- TaNb2P3 (P-3m1): DFT (LDA) density of states within about 0.2 eV of the Fermi level 0.728 states/eV per atom
- Al2 As1 Ga1 N2 (I-4m2): PBE+D3 density of states within about 0.2 eV of the Fermi level 0.140 states/eV per atom
- ScAlSi2O7 (C2): DFT-PBE hole mass (harmonic mean over directions) 2.541 m_e
- Ga1 In2 Lu1 O6 (R3): DFT-PBE mean electron mass 0.23 electron masses